Formula, Space group, Case, Method, Remark, Result
amorphous GeO2, -, "one He atom, at one cell's lowest site, centred 3.1 Å from the nearest atom of the undisturbed glass, closest contact He to O 3.09 Å", r2SCAN on r2SCAN+rVV10 geometries, not checked against measurements; a learned potential made the glass, "solution energy (relative to the free gas, negative if bound) 0.00 eV"
Os, P63/mmc, "free-standing 1.08 nm thick (0001) film, 5 atomic layers, with 7.7 N atoms/nm² adsorbed in an ordered layer on the top face, 300 K, current along [11-20]", RPBE on rescaled r2SCAN geometries, not checked against measurements, ballistic-limit G/W 15.1 G₀/nm; area-specific ballistic conductance G_bal/A 1.08 ×10¹⁵ S/m²; ballistic conductance per unit area relative to bulk 0.920; ratio of electrical conductivity to that of the bulk for a common constant relaxation time 0.604; ballistic conductance relative to the clean film along the same crystal direction 0.691
Ru(0001) with a (2×2) O adlayer at quarter-monolayer coverage in hcp hollows, -, "band of the antisymmetric Ru-C stretch of CH bonded to two C and Ru (the lower in wavenumber of 2 such; 3 modes per cell) at the reacting site after the step RuCp2 → C10H9Ru* + H* (RuCp2 dissociates at a C-H bond of a ring), lateral cell size 1.0 nm²", r2SCAN+rVV10, such values missed their lab check in r2SCAN+rVV10; the product may have lower forms, ω_harm (intensity-weighted mean) 406 1/cm; harmonic band position after H → D exchange 380 1/cm
amorphous Ga-Zn mixed oxide with a molar Ga-to-Zn ratio of 1:2, -, "O atom (bonded to 1 Ga and 2 Zn; 3.43 Å from the defect) at an O vacancy with one H 2.1 Å away (charge +1; as H on metal; the missing O was bonded to 3 Ga; the metals nearest to the vacant site are Ga at 1.9 Å, Ga at 2.2 Å, Ga at 2.4 Å, Zn at 2.6 Å and Zn at 2.7 Å)", HSE06 on r2SCAN geometries, such values missed their lab check; a learned potential made the glass, electric quadrupole coupling constant C_Q of the O-17 nucleus 5.84 MHz
H2O on the Al/Co-terminated (110) surface of CoAl at an initial AlCl coverage of 6.6 nm⁻², -, simulation cell of 0.91 nm² in the surface plane, rev-vdW-DF2, an adsorbed state may be short-lived, "d_min(O–Co), adsorbate O to surface Co 2.20 Å; r_max(O–H), adsorbate-internal bonds 0.99 Å"
"fluorinated monoclinic HfO2(001), with 7.6 bridging F per nm²", -, "surface Hf atom (bonded to 4 O and 2 F, and to N of the adsorbate; 1.0 Å below the adsorbate-free surface's top heavy atom) beside intact adsorbed pyridine, coverage 0.95 per nm²", r2SCAN on r2SCAN+rVV10 geometries, "one of several forms of this termination; the surface is metastable, as it has a lower form", "Bader charge on Hf in the ground state 2.66 e; QTAIM charge of Hf in the presence of the core hole, including the hole's charge 2.82 e"
rhombohedral Ga2O3 (gallium oxide), R-3c, "corundum lattice, sheared along [2-1-10] on the (0001) plane, remaining stresses kept at zero", PBEsol, the same calculation in r2SCAN missed its lab check, ideal shear strength (ISS) taken as the first peak in true stress 9.43 GPa
bare (0001) β-Si3N4, -, "surface N atom (bonded to 3 Si, and to Si of the adsorbate; 1.5 Å below the adsorbate-free surface's top heavy atom) beside reacted Si2Cl6 (split into Cl4Si2 (on N and Si) and 2 × Cl (on Si)), surface coverage 0.67 nm⁻²", HSE06 ΔSCF on r2SCAN+rVV10 geometries, "its lab check passed, but had no case like this; the surface is metastable, as it has a lower form; other products may be lower", "N 1s binding energy (referenced to the vacuum level of the adsorbate-free surface, calibrated to one measured line) 403.96 eV; ΔBE(N 1s) vs. the substrate peak 1.30 eV"
the reaction H2O* → OH* + H* on Ir(211) precovered with 1.6 (Cp) per nm², -, 1.82 nm² cell, rev-vdW-DF2, this method missed its lab check on clean surfaces' barriers; any barrier to entering the layer is left out, "E_a,app (from the gas-phase reactant) -0.08 eV"
H/Si(110) at a coverage of one H on every top-layer Si atom, -, "etch step (*Si)(*SiH)2SiH + NF2(g) → (*Si)(*SiH)2Si• + NHF2(g) (NF2• taking H), periodic slab with a lateral area of 1.25 nm²", r2SCAN+rVV10, "its k-points omit Γ, so the gap may be too wide", lowest unoccupied energy level of the slab relative to vacuum after the reaction step and removal of any gaseous product -3.86 eV
an O vacancy near the interface of amorphous Y2O3 on amorphous SiO2, -, "4.3 Å into the amorphous Y2O3 from interface 1, at a site bonded to 3 Y", TASK, one site in one model; a lower structure may be missing; the same calculation in HSE06 missed its lab check, defect level (+2/+1) above E_V of a-Y2O3 3.28 eV
hydroxylated monoclinic ZrO2 (-111) facet with 4.5 μ-OH groups per nm², -, "N atom (bonded to 3 Si, and to Zr of the surface) of intact adsorbed trisilylamine, surface coverage 0.75 nm⁻²", PBEsol ΔSCF on r2SCAN+rVV10 geometries, "its lab check passed, but had no case like this", "N 1s binding energy (referenced to the vacuum level of the adsorbate-free surface, calibrated to one measured line) 402.22 eV"
"free-standing Hf0.5Zr0.5O2 slab (parent phase: polar orthorhombic Pca21, orientation: (001), cation layers: 6)", -, "[001] polar axis, layer-by-layer Hf/Zr ordering, HF adsorption on both faces (1 per face per 26 Å²), faces assigned by as-cut polarity", HSE06 on r2SCAN+rVV10 geometries, "not checked against measurements; the film left that phase as it relaxed, and what it became depends on the search; sensitive to the arrangement of H; the k-mesh can miss a band edge", electron affinity (EA) on the face with positive polarisation charge 2.58 eV; E_ea (negatively polarised face) 2.96 eV
AlN (aluminum nitride), -, "(Li_Al–Hf_Al) defect complex, q = +1, S = 1, approx. Cs point group", PBEsol on HSE06 geometries, -, spin population summed over all Al atoms 0.04 electrons; spin population summed over all Hf atoms 0.01 electrons; spin population summed over all Li atoms 0.07 electrons; spin population summed over all N atoms 1.89 electrons
(CH3)2NNH2* → CH3N(CH2)NH2* + H* on Mo(110) precovered with 5.3 Br/nm², -, simulation cell of 1.12 nm² in the surface plane, rev-vdW-DF2, this method missed its lab check on clean surfaces' barriers; any barrier to entering the layer is left out, "E_a,app (from the gas-phase reactant) -0.59 eV"
zinc-blende SiGe, -, "Re_Si defect, ordered alloy, defect charge +1, spin quantum number 1, close to Td", PBEsol on HSE06 geometries, another electronic state than HSE06's; not a gapped ground state in this method, spin population summed over all Ge atoms 0.55 electrons; spin population summed over all Re atoms 0.80 electrons; spin population summed over all Si atoms 0.65 electrons
amorphous In-Ga-Zn-O (In:Ga:Zn = 2:1:3), -, "Ga atom (bonded to 5 O; 3.40 Å from the defect) at an O vacancy holding one H (charge -1; as H on metal; the missing O was bonded to 2 In and 2 Zn; nearest metals Zn at 1.7 Å, In at 1.8 Å, Zn at 2.0 Å, In at 2.4 Å and In at 3.5 Å)", r2SCAN, "such values missed their lab check; a learned potential made the glass; it may ionize in a larger cell; metals trap two of the electrons, and in HSE06 such forms are almost never as stable as charge +1", ⁷¹Ga quadrupole coupling constant (C_Q) 16.4 MHz; EFG tensor asymmetry 0.72
the reaction Al(acac)Cl2* → AlCl2* + acac* on Al/Cu-terminated θ-CuAl2(101), -, acac: acetylacetonate, harmonic transition-state theory on optB88-vdW//rev-vdW-DF2, the same calculation in rev-vdW-DF2 missed its lab check on barriers; DFT didn't follow the whole path, "lg(k_fwd/s⁻¹) at 200 °C 10.3; lg(k_fwd/s⁻¹) at 300 °C 11.1; lg(k_fwd/s⁻¹) at 400 °C 11.7; lg(k_rev/s⁻¹) at 300 °C, site-normalised, unit coverages 12.5; log10 of the reaction probability per incident gas molecule at 300 °C 0.0"
the gas-phase addition MoO2(acac)2 + NH3 → Mo(NH2O)(acac)2(OH), -, acac: acetylacetonate, ωB97M-V//ωB97X-D3(BJ), "not checked against measurements; DFT didn't confirm the whole path; part of the path wasn't followed, so the barrier may be higher", relative enthalpy ΔH of the singlet TS in step 1 of 2 at 298 K (separated reactants as zero) 232.8 kJ/mol
cubic Y2O3, -, "Zn_Y defect, charge +2, spin 3/2, on the Y site with 6 O at a mean 2.28 Å, about C3 symmetry, nucleus: Y with 6 O at 2.21 to 2.36 Å, 2.31 Å from the atom with the most spin, mean of 3 alike", HSE06, "a lower, rearranged state exists; the ground state is unsure", site spin magnetisation (Voronoi-cell integration) -0.008 electrons; spin-up minus spin-down s occupation in the atom's PAW sphere -0.001 electrons; net p-electron spin within the atom's projector augmented-wave sphere -0.005 electrons; atomic d spin population ρ_d (PAW sphere) -0.010 electrons; f-electron spin density integrated over the atomic PAW sphere 0.001 electrons
SiH2Cl2 adsorbed on Si-terminated IrSi(011) (axes b < a < c) precovered with 8.9 Cl per nm², -, 1.57 nm² cell, optB88-vdW//rev-vdW-DF2, the same calculation in rev-vdW-DF2 missed its lab check on clean surfaces; an adsorbed state may be short-lived, change in E_ads with respect to the pristine surface (positive = less strongly bound) 0.06 eV
pristine hexagonal La2O3(0001), -, "surface O atom (bonded to 3 La, and to N of the adsorbate; 0.6 Å above the adsorbate-free surface's top heavy atom) beside reacted NF3 (split into NO (with O from the slab, on La and O) and 3 × F (on La)), surface coverage 0.83 nm⁻²", r2SCAN ΔSCF on r2SCAN+rVV10 geometries, "its lab check passed, but had no case like this; other products may be lower; a little less sure, as it converged slowly", "O 1s binding energy (referenced to the vacuum level of the adsorbate-free surface, calibrated to one measured line) 536.78 eV"
hexagonal NbSi2 (niobium silicide), P6_222, -, r2SCAN, -, "bulk modulus B (uniform strain, no internal relaxation) 185 GPa"
amorphous In-Zn mixed oxide with a molar In-to-Zn ratio of 5:1, -, "O atom (bonded to 3 In and 1 Zn; 3.82 Å from the defect) at interstitial H (charge +1; as a hydroxyl; nearest metals Zn at 2.5 Å, In at 2.6 Å, In at 2.7 Å, In at 2.9 Å and In at 3.1 Å)", r2SCAN, "not checked against measurements; a learned potential made the glass; without the cell's charged background, about 0.2 eV higher per unit of positive charge; with the core hole its sign may differ", "initial-state chemical shift of the O 1s binding energy from its mean in the defect-free film 0.32 eV; ΔE_B(O 1s, initial state) with respect to the same site in the defect-free cell 0.02 eV"
rutile (TiO2), -, "Tc_Ti defect, net magnetization 0 μB (q = +3), 1 μB (q = +2)", DD-r2SCAN + one-dimensional multiphonon theory with HSE06 coupling, "depends on the cell's size; other routes probably dominate; such values missed their lab check badly, and real capture can be far faster", "direct nonradiative multiphonon electron capture cross section at room temperature, initial charge state +3 4.6e-21 cm²"
bare GaN(10-10), -, "O atom (bonded to O, and to Ga of the surface) of intact adsorbed O2, coverage 1.01 per nm²", r2SCAN ΔSCF on r2SCAN+rVV10 geometries, "not checked against measurements; less sure, as electrons probably drifted into a level that the hole pulls down", E_B(O 1s) − E_B(O 1s of O bonded to 2 H in gas-phase H2O) -3.99 eV; O 1s final-state shift (screening part only) vs. O bonded to 2 H in H2O(g) -4.23 eV
Ag substituting for Ta in amorphous Ta39Al14N47, -, avg. over sites, RPBE on r2SCAN geometries, not checked against measurements; a learned potential made the glass; some hops differ from the host atom's; some hops don't start from their lowest state; only 2 sites gave a value; sites were chosen for an easy hop of the host's atom, "dopant–vacancy pair binding energy, adjacent Ta vacancy, positive if attractive -0.43 eV; ΔE_a vs Ta self-diffusion, vacancy hop (barrier difference − binding) -0.81 eV"
sinoite (Si2N2O), -, "(Al_Si–Al_Si) defect complex, ground-state configuration in each charge state", r2SCAN, the supercell may bias an open shell's anisotropy; not checked against measurements, minimum principal component of the elastic dipole tensor for q = 0 (positive = expansive) 6.7 eV; second-largest principal component of the elastic dipole tensor for charge state 0 (positive if the defect expands the lattice) 13.4 eV; largest principal value of the elastic dipole tensor in charge state 0 (positive for lattice expansion) 16.3 eV
the reaction Ru(acac)2(CO)2* → Ru(CH3C(O)CC(CH3)O)(acac)(CO)2* + H* on Al-terminated RuAl(100) precovered with 2.5 CH3 per nm², -, "1.61 nm² cell, acac: acetylacetonate", harmonic transition-state theory on rev-vdW-DF2, "this method missed its lab check on clean surfaces' barriers; the barrier may be far too high, as the path may not begin at the reactant's lowest pose; may be too fast, as any rise to the separated fragments isn't counted", lg(k_fwd/s⁻¹) at 200 °C -1.2; lg(k_fwd/s⁻¹) at 300 °C 1.3; lg(k_fwd/s⁻¹) at 400 °C 3.0
α-cristobalite SiO2(101) surface with 4.9 single silanol groups per nm², -, "loss peak (mostly the O-H stretch of hydrogen-bonded OH bonded to Hf and Si) in the infrared difference spectrum (after less before, reacting groups only, field normal to the surface, 20 cm-1 line width) of the step O-HfI3* + H2S → O-HfI2(SH)* + HI (earlier: HfI4 binds at O-H and loses I as HI), lateral cell size 1.6 nm²", r2SCAN+rVV10, not checked against measurements; the product may have lower forms, "loss of infrared intensity per cell, expressed as that of a single line of equal height 2.0 km/mol"
SiH2CH3 on Si-terminated tetragonal MoSi2(112) with 16.9 preadsorbed Si atoms/nm², -, simulation cell of 1.24 nm² in the surface plane, RPBE//rev-vdW-DF2, the same calculation in rev-vdW-DF2 missed its lab check on clean surfaces; the surface itself rearranges; the layer rearranges into a lower form than its reference, "formation energy relative to CH4(g), SiH4(g) and H2(g) 0.11 eV; change in E_ads with respect to the pristine surface (positive = less strongly bound) 0.27 eV"
an O vacancy near the interface of HfO2/SiO2 on Si(110), -, "0.4 Å into the amorphous SiO2 from interface 3, the second interface of SiO2 with HfO2, total charge 0, reaction: Si-Si + H2 → Si-H + H-Si", RPBE + transition-state theory with a kT/h prefactor, one path at one site in one model; not checked against measurements, common logarithm of the zero-point-corrected back-reaction rate in s⁻¹ at 125 °C -14.3; common logarithm of the zero-point-corrected back-reaction rate in s⁻¹ at 400 °C -2.9